Task: estimate the PBEsol result for Ga-site Si (Si_Ga) (8-fold site) in tetragonal Sr2Pt4PdGa3 in #115 (1 of 12 replaced).
Answer: mean density of states in a window of roughly ±0.4 eV centred on EF 0.417 states/eV per atom